Simulation summary

Li3Eu2NbN4 in C2/c was studied in r2SCAN, where its site moments (Eu) equals 6.69 μB and its site moments (Nb) equals 0.04 μB. Fe2CoB2 in Immm was studied in r2SCAN, where its width of hyperbolic range equals 0.00 eV and its mean interband ε2 from 800 to 2500 nm equals 34. SrPb2MgCl8 in P2/m was studied in r2SCAN+rVV10, where its distance to the next valence band equals 0.13 eV. V6MnRu in Amm2 was studied in r2SCAN, where its electrons per atom (filled shells, V 3d) equals 4.0, its band centre from the Fermi level (filled shells, V 3d) equals -1.61 eV, its electrons per atom (filled shells, Mn 3d) equals 5.9, its band centre from the Fermi level (filled shells, Mn 3d) equals -1.88 eV, its electrons per atom (filled shells, Ru 4d) equals 7.3 and its band centre from the Fermi level (filled shells, Ru 4d) equals -3.28 eV. Within r2SCAN, La2HfPt3Ge4 in P-4m2 is found to have a mean Bader charge (La) of 1.62 e, a mean Bader charge (Hf) of 1.53 e, a mean Bader charge (Pt) of -1.33 e and a mean Bader charge (Ge) of -0.19 e. Within r2SCAN, Cu(AsF6)F in Imma is found to have an electron density of states mass of 9.3 m_e, an effective density of conduction states at 300 K of 7.1e+20 per cm³, a distance to the next conduction band of its spin of 2.71 eV, a hole density of states mass of 24 m_e, an effective density of valence states at 300 K of 2.9e+21 per cm³ and a distance to the next valence band of its spin of 0.60 eV. Within r2SCAN, La4N2BrCl in P-6m2 is found to have a daylight through a 10 nm film of 67 %, a width of hyperbolic range of 0.00 eV and a mean interband ε2 from 800 to 2500 nm of 25. Within r2SCAN+rVV10, RaAgAmS3 in C2/m is found to have an energy of formation of -1.7 eV per atom. Within r2SCAN, K3Rh(C2O4)2Cl2·4H2O in C2/m is found to have an electron density of states mass of 13 m_e, an effective density of conduction states at 300 K of 1.1e+21 per cm³, a distance to the next conduction band of 0.68 eV, a hole mass of 6.9 m_e, a hole density of states mass of 8.8 m_e and an effective density of valence states at 300 K of 6.5e+20 per cm³. W8Fe in I4/mmm was studied in r2SCAN, where its field gradient Vzz (Fe) equals -0.66 ×10²¹ V/m² and its field gradient's asymmetry (Fe) equals 0.00. Ba3In2Si3 in Cmcm was studied in r2SCAN, where its interband ε2 (3 eV) equals 19 and its interband ε2 (5 eV) equals 5.2. Within r2SCAN+rVV10, Ca2IrSi in R3m is found to have an interband ε2 (3 eV) of 5.3 and an interband ε2 (5 eV) of 3.2.